NiMg (Pm-3m), (110) surface, 10.6 Å film by PBEsol -> work function φ 4.1 eV
Ni3Pd, (111) thin film, about 8 Å thick, with Cu for the outermost Ni by PBEsol (remark: doubtful) -> magnetic moment per atom 0.3 Bohr magnetons per atom